DFT results

Calculations on the reaction O-H* + Ru(EtCp)2 → O-Ru(EtCp)* + EtCpH (Ru(EtCp)2 = bis(ethylcyclopentadienyl)ruthenium) at a full inhibitor layer of (dimethylamino)trimethylsilane (bound by SiMe3(NMe2) + H* → SiC3H9* + C2H7N; 2.5 per nm²), less one molecule per cell, on low-cristobalite SiO$_2$(101) carrying 4.9 single (non-geminal) silanols per nm² (1.63 nm² supercell, gas pressure 10 Pa) with transition-state theory on ωB97M-V//r2SCAN+rVV10 (remark: not checked against measurements; the separated products may be too high; with estimated vibrations) yield a 250 °C desorption rate constant of the gaseous product, as log10(k/s⁻¹) of 10.6.
Calculations on the reaction [C2H3O2]* + Mo(CO)6 → [C2H3O2]Mo(CO)5* + CO at a full inhibitor layer of acetic acid (bound by AcOH → C2H3O2* + ½ H2; 5.6 per nm²), less one molecule per cell, on bare TiN(100) slab (A = 1.78 nm² per cell) with optB88-vdW//r2SCAN+rVV10 (remark: not checked against measurements) yield a TS energy relative to separated reactants of 0.36 eV and an activation barrier from the adsorbed state of 1.44 eV.
With transition-state theory on rev-vdW-DF2//r2SCAN+rVV10, we obtain for the reaction O-H* + Hf(NMe2)4 → O-Hf(NMe2)3* + HNMe2 (Hf(NMe2)4 = tetrakis(dimethylamido)hafnium) at a full inhibitor layer of benzotriazole (bound by benzotriazole + OH* → C6H4N3* + H2O; 4.2 per nm²), less one molecule per cell, on amorphous HfO$_2$ with 6.7 OH per 100 Å² of surface (1.19 nm² supercell, gas pressure 10 Pa) (remark: not checked against measurements; a lower path may exist; a surface atom is drawn up, over an unknown barrier; an unconfirmed saddle; one patch of a glass that a learned potential made; with estimated vibrations) a log10(r$_{net}$ / s⁻¹) per site at 150 °C, competing reactions neglected of -25.6, a log10(r$_{net}$ / s⁻¹) per site at 250 °C, competing reactions neglected of -21.8 and a log10(r$_{net}$ / s⁻¹) per site at 350 °C, competing reactions neglected of -19.1.
Calculations on the reaction Mo(NtBu)2(NMe2)* + H2 → MoH(NtBu)2* + HNMe2 on β-Si3N4(0001) with 6.0 OH and 6.0 NH per nm², carrying the product of O-H* + Mo(NtBu)2(NMe2)2 → O-Mo(NtBu)2(NMe2)* + HNMe2 (1.50 nm² cell) with HSE06-D3(BJ)//r2SCAN+rVV10 (remark: not checked against measurements; the adsorbed and transition states count from slightly different forms of the surface; the precursor's own reaction is doubtful; the reference surface relaxed to a lower form; the slab has a lower form) yield an activation barrier from the adsorbed state of 1.51 eV.
Calculations on HfCl4 adsorbed on a full inhibitor layer of imidazole (bound by imidazole → C3H3N2* + ½ H2; 4.4 per nm²), less one molecule per cell, on clean ruthenium (0001) surface (1.57 nm² supercell, gas pressure 10 Pa) with transition-state theory on optB88-vdW//r2SCAN+rVV10 (remark: not checked against measurements; with estimated vibrations) yield a base-10 logarithm of the equilibrium fractional coverage of the intact adsorbate at 250 °C, without reactions of 0.0.
Calculations on the reaction Hf(OiPr)4 → Hf(OiPr)3* + OiPr* (Hf(OiPr)4 = tetraisopropoxohafnium) at a full inhibitor layer of butanethiol (bound by BuSH → C4H9S* + ½ H2; 6.1 per nm²), less one molecule per cell, on bare W(110) (1.48 nm² cell, gas at 10 Pa) with transition-state theory on rev-vdW-DF2//r2SCAN+rVV10 (remark: not checked against measurements; from a constrained structure, not a true saddle; the final products' energy is unknown; the reference layer relaxed to a lower form; with estimated vibrations) yield a log10(r$_{net}$ / s⁻¹) per site at 150 °C, competing reactions neglected of -70.1, a log10(r$_{net}$ / s⁻¹) per site at 250 °C, competing reactions neglected of -57.8 and a log10(r$_{net}$ / s⁻¹) per site at 350 °C, competing reactions neglected of -49.5.
Calculations on the reaction O-H* + MoO2Cl2 → O-MoO2Cl* + HCl at a full inhibitor layer of trimethoxy(phenyl)silane (bound by SiPh(OMe)3 + H* → SiC8H11O2* + CH4O; 1.8 per nm²) on amorphous Al$_2$O$_3$ with 7.2 OH per 100 Å² of surface (A = 1.11 nm² per cell) with r2SCAN+rVV10 (remark: not checked against measurements; one patch of a glass that a learned potential made; the slab has a lower form) yield a TS energy relative to separated reactants of 0.04 eV, an activation barrier from the adsorbed state of 0.89 eV, a reaction energy with the products still adsorbed, referenced to the separated reactants of -0.01 eV and a reaction energy from the separated reactants to the separated products of -0.38 eV.
Calculations on the reaction Ru(EtCp)2 → C14H17Ru* + H* (by C-H scission, on the surface's metal atoms; Ru(EtCp)2 = bis(ethylcyclopentadienyl)ruthenium) at a full inhibitor layer of butanethiol (bound by BuSH → C4H9S* + ½ H2; 5.0 per nm²), less one molecule per cell, on (2×1)-O/Mo(110) with 1/2 ML of O at 3-fold sites (A = 1.82 nm² per cell) with r2SCAN+rVV10 (remark: an unconfirmed saddle; the reference layer relaxed to a lower form) yield a Bader charge of the reacting Mo atom at the transition state of 0.88 e, a Bader charge of the reacting C atom at the transition state of -0.18 e and a Bader charge of the reacting H atom at the transition state of -0.28 e.
With r2SCAN+rVV10, we obtain for the reaction Si-H* + MoOCl4 → Si-(MoOCl4·H)* on Si$_{0.5}$Ge$_{0.5}$(100)(2×1) at 1 ML H coverage (one H on each dimer atom) (A = 1.22 nm² per cell) (remark: not checked against measurements; one random arrangement of the alloy) a reaction energy with the products still adsorbed, referenced to the separated reactants of -0.52 eV.
With transition-state theory on rev-vdW-DF2//r2SCAN+rVV10, we obtain for the reaction Ru(tmm)(CO)3 → Ru(tmm)(CO)2* + CO* (Ru(tmm)(CO)3 = tricarbonyl(trimethylenemethane)ruthenium) at a full inhibitor layer of pivalic acid (bound by tBuCOOH → C5H9O2* + ½ H2; 3.4 per nm²) on bare Cu(111) (1.48 nm² cell, gas at 10 Pa) (remark: not checked against measurements; an unconfirmed saddle; the inhibitors move aside, over an unknown barrier; with estimated vibrations) a log10 of the rate constant from the adsorbed state in s⁻¹ at 250 °C of -13.5, a log10 of the reverse rate constant in s⁻¹ at 250 °C of 2.1 and a log10(r$_{fwd}$ / s⁻¹) per site at 250 °C, reverse reaction neglected of -24.1.
With r2SCAN+rVV10, we obtain for MoO2Cl2 adsorbed on a full inhibitor layer of trimethoxy(propyl)silane (bound by Si(nPr)(OMe)3 → SiC6H15O3* + ½ H2; 1.4 per nm²) on bare Co(0001) (1.47 nm² cell) a shortest oxygen–cobalt distance, from the molecule to the surface of 1.98 angstrom, a shortest molybdenum–cobalt distance, from the molecule to the surface of 2.37 angstrom, a height of the precursor Mo atom above the topmost heavy atom of the undisturbed layer of -2.7 angstrom and a Bader charge of the adsorbate of -1.43 e.
Calculations on the reaction Ru(dmbd)(CO)3 → Ru(dmbd)(CO)2* + CO (Ru(dmbd)(CO)3 = tricarbonyl(2,3-dimethylbutadiene)ruthenium) on Si(100)-(2×1) surface with one NH$_2$ and one H per dimer and all NH$_2$ groups aligned on one side of the row (A = 1.18 nm² per cell) with r2SCAN+rVV10 yield a newly formed Ru-N bond length in the product of 2.28 angstrom.
Calculations on isopropoxodimethylaluminium adsorbed on disordered RuO$_2$/Ru(0001) with 3.8 OH nm⁻², a stand-in for ruthenium's native oxide (1.57 nm² supercell, gas pressure 10 Pa) with transition-state theory on optB88-vdW//r2SCAN+rVV10 (remark: not checked against measurements; a lower, reacted state exists; its electronic state is in doubt; one patch of a glass that a learned potential made; the adsorbed molecule has a nearly broken bond; the reference surface relaxed to a lower form) yield a base-10 logarithm of the equilibrium fractional coverage of the intact adsorbate at 250 °C, without reactions of 0.0.
Calculations on HfCl4 adsorbed on a full inhibitor layer of ethanol (bound by EtOH + OH* → C2H5O* + H2O; 3.4 per nm²), less one molecule per cell, on native oxide of molybdenum, modeled as amorphous MoO$_3$ with 4.1 OH per nm² (A = 1.46 nm² per cell) with optB88-vdW//r2SCAN+rVV10 (remark: not checked against measurements; one patch of a glass that a learned potential made) yield a molecular adsorption energy (negative if bound) of -1.61 eV.
With rev-vdW-DF2//r2SCAN+rVV10, we obtain for H2 adsorbed on Cu2O(100) with 5.6 bridging OH per nm² (a model of copper's native oxide), carrying the product of MoCp2H2 → MoH(C5H5)2* + H* (A = 1.43 nm² per cell) (remark: not checked against measurements) a molecular adsorption energy (negative if bound) of -0.08 eV.
With rev-vdW-DF2//r2SCAN+rVV10, we obtain for the reaction AsH3 → AsH2* + H* on H/Ge(100)-(2×1) at one H per dimer atom (A = 1.28 nm² per cell) (remark: not checked against measurements) a reaction energy with the products still adsorbed, referenced to the separated reactants of 0.38 eV.
Calculations on the reaction Hf(NMe2)4 → C8H23HfN4* + H* (by C-H scission; Hf(NMe2)4 = tetrakis(dimethylamido)hafnium) at a full inhibitor layer of acetic acid (bound by AcOH → C2H3O2* + H*; 3.2 per nm²), less one molecule per cell, on bare C54-TiSi$_2$(001) slab (A = 1.57 nm² per cell) with optB88-vdW//r2SCAN+rVV10 (remark: not checked against measurements; the slab has a lower form) yield an activation barrier from the adsorbed state of 1.65 eV.
With transition-state theory on optB88-vdW//r2SCAN+rVV10, we obtain for the reaction HfCp(NMe2)3 → Hf(NMe2)3* + C5H5* (HfCp(NMe2)3 = (cyclopentadienyl)tris(dimethylamido)hafnium) on clean iridium (111) surface (1.02 nm² supercell, gas pressure 10 Pa) (remark: r2SCAN+rVV10 missed its lab check on sticking probabilities; crowded by its periodic images; the adsorbed molecule has a nearly broken bond; the product can fall back, so it assumes a further step that takes 1 s; with estimated vibrations) a log10(r$_{net}$ / s⁻¹) per site at 150 °C, competing reactions neglected of -5.6, a log10(r$_{net}$ / s⁻¹) per site at 250 °C, competing reactions neglected of -4.6, a log10(r$_{net}$ / s⁻¹) per site at 350 °C, competing reactions neglected of -4.1 and a log10(r$_{net}$ / s⁻¹) per site at 450 °C, competing reactions neglected of -3.7.
With transition-state theory on rev-vdW-DF2//r2SCAN+rVV10, we obtain for the reaction Mo(CO)6 → Mo(CO)5* + CO* on bare WC(0001) with W termination (0.88 nm² supercell, gas pressure 10 Pa) (remark: this method missed its lab check on sticking probabilities; a lower path may exist; with estimated vibrations) a log10(r$_{net}$ / s⁻¹) per site at 150 °C, competing reactions neglected of -39.5, a log10(r$_{net}$ / s⁻¹) per site at 250 °C, competing reactions neglected of -29.3, a log10(r$_{net}$ / s⁻¹) per site at 350 °C, competing reactions neglected of -22.4 and a log10(r$_{net}$ / s⁻¹) per site at 450 °C, competing reactions neglected of -17.4.
With r2SCAN+rVV10, we obtain for bis(ethylcyclopentadienyl)ruthenium adsorbed on hydroxylated hexagonal La2O3(0001), with 10.0 OH per nm² (1.20 nm² cell) (remark: the slab has a lower form; the surface has many forms, and lower ones may exist) a shortest hydrogen–lanthanum distance, from the molecule to the surface of 2.89 angstrom and a Bader charge of the adsorbate of -0.01 e.
With rev-vdW-DF2//r2SCAN+rVV10, we obtain for the reaction Ru(tmm)(CO)3 → Ru(tmm)(CO)2* + CO (Ru(tmm)(CO)3 = tricarbonyl(trimethylenemethane)ruthenium) at a full inhibitor layer of (dimethylamino)trimethylsilane (bound by SiMe3(NMe2) + H* → SiC3H9* + C2H7N; 2.8 per nm²) on w-CoO(0001) with a bridging OH density of 5.7 × 10¹⁴ cm⁻² (Co native oxide model) (A = 1.40 nm² per cell) (remark: not checked against measurements; from a constrained structure, not a true saddle; this method nearly closes the oxide's gap) a TS energy relative to separated reactants of 3.26 eV, an activation barrier from the adsorbed state of 3.59 eV and an E$_{TS}$(inhibited) − E$_{TS}$(uninhibited), each at its best site of 2.36 eV.
Calculations on methoxo(methyl)bis(methylcyclopentadienyl)hafnium adsorbed on amorphous InGaZnO$_4$ with 6.9 OH per 100 Å² of surface (A = 1.16 nm² per cell) with r2SCAN+rVV10 (remark: not checked against measurements; one patch of a glass that a learned potential made; the slab has a lower form) yield a molecular adsorption energy (negative if bound) of -1.65 eV.
Calculations on the reaction Mo(C6H6)(C6H6·H)* + H2 → Mo(C6H6·H)(H2)* + C6H6 (with the co-reactant's H-H bond parted) on amorphous Ta$_2$O$_5$ with an OH density of 4.7 nm⁻² and an adsorbed O-Mo(C$_6$H$_6$)(C$_6$H$_6$·H)* left by O-H* + Mo(C$_6$H$_6$)$_2$ (1.27 nm² supercell, gas pressure 10 Pa) with transition-state theory on r2SCAN+rVV10 (remark: not checked against measurements; a lower path may exist; from a constrained structure, not a true saddle; one patch of a glass that a learned potential made; the slab has a lower form; with estimated vibrations) yield a log10(r$_{net}$ / s⁻¹) per site at 150 °C, competing reactions neglected of -8.2, a log10(r$_{net}$ / s⁻¹) per site at 250 °C, competing reactions neglected of -5.9, a log10(r$_{net}$ / s⁻¹) per site at 350 °C, competing reactions neglected of -4.3 and a log10(r$_{net}$ / s⁻¹) per site at 450 °C, competing reactions neglected of -3.1.
With r2SCAN+rVV10, we obtain for the reaction RuCpEt(CO)2 → C9H9O2Ru* + H* (by C-H scission, on the surface's metal atoms; RuCpEt(CO)2 = dicarbonyl(cyclopentadienyl)(ethyl)ruthenium) on bare cubic TaN(100), distorted (1.54 nm² cell) (remark: a structure isn't fully relaxed; the ideal slab's distortion is peculiar to this cell) a d$_{TS}$(C–H) of the bond cleaved in the reaction of 1.54 angstrom and a lower bound on the imaginary frequency along the reaction coordinate at the transition state of 1165 cm^-1.